According to HSE06, Ga substituting for Zn (next to 3 In and 6 La) in LaZnIn [P31m] (1 in 9) has a ΔE_sub of -0.57 eV.